Calculated properties

Compound  Space group  Method  Remark  Formation energy from the elements [eV per atom]
Pd5Cd  C2/m  DFT-HSE06  -  -0.27
HfZr2Ni4As4  Pm  SevenNet-l3i5 (machine-learned potential)  -  -0.78
Pb2HfTiO6  Fm-3m  DFT-PBEsol  -  -2.52
Pb8S3Se4Te  P4/mmm  DFT (LDA)  doubtful: it includes the strain energy of another functional's geometry  -0.49